crystal	case	theory	remark	smallest of the three pseudocubic lattice parameters [Å]	pseudocubic lattice parameter b<sub>pc</sub>, with a<sub>pc</sub> ≤ b<sub>pc</sub> ≤ c<sub>pc</sub> [Å]	longest cell edge in the pseudocubic setting [Å]
P42/nmc-phase ZrO<sub>2</sub> with 12.5% La and 6.25% Ce cation substitution, compensated by vacancies on 3.12% of the O sites	unstressed, disorder represented by a single Zr<sub>26</sub>La<sub>4</sub>Ce<sub>2</sub>O<sub>62</sub> quasirandom cell	PBEsol	not checked against measurements; the tetragonal cell is distorted, and is tetragonal only on average	5.166	5.193	5.208
yttrium and phosphorus co-doped Hf<sub>0.5</sub>Zr<sub>0.5</sub>O<sub>2</sub>, antipolar orthorhombic phase (Pbca), at 9.38% and 9.38% of cation sites, respectively	unstressed, disorder represented by a single Hf<sub>13</sub>Zr<sub>13</sub>Y<sub>3</sub>P<sub>3</sub>O<sub>64</sub> quasirandom cell	PBEsol	not checked against measurements	5.038	5.147	5.290
Yb-substituted m-phase Hf<sub>0.5</sub>Zr<sub>0.5</sub>O<sub>2</sub> (P21/c) with an Yb cation fraction of 18.8% and a compensating O-vacancy fraction of 4.69%	unstressed, disorder represented by a single Hf<sub>13</sub>Zr<sub>13</sub>Yb<sub>6</sub>O<sub>61</sub> quasirandom cell	HSE06	not checked against measurements; the monoclinic phase is strongly distorted	5.193	5.197	5.336
tetragonal (P42/nmc) ZrO2 with Bi on 18.8% of the cation sites and compensating vacancies on 4.69% of the O sites	stress-free, one quasi-random Zr26Bi6O61 cell	r2SCAN	not checked against measurements; the tetragonal cell has distorted in this method	5.178	5.185	5.264